{"compound": "ScAlO3", "space_group": "R3m", "method": "PBE", "hole mass (harmonic mean over directions) [m_e]": 0.887, "shear modulus (Hill average) [GPa]": 95.21, "Young's modulus (Hill average) [GPa]": 245.2, "elastic constant C11 [GPa]": 306.3, "elastic constant C12 [GPa]": 140.9, "experiment": "ScAlO3 (perovskite, Pnma): shear modulus = 140 GPa (isotropic aggregate value)"}
{"compound": "HgF2", "space_group": "P42/mnm", "method": "GW (G₀W₀@PBE)", "calculated smallest direct gap [eV]": 4.191}
{"compound": "PdPtBiI", "space_group": "P3m1", "method": "r2SCAN", "formation energy [eV per atom]": -0.15}
{"compound": "ordered Ta0.4Nb0.6N", "space_group": "Amm2", "method": "PET-OMAD-S (machine-learned potential)", "volume [Å³ per atom]": 10.7}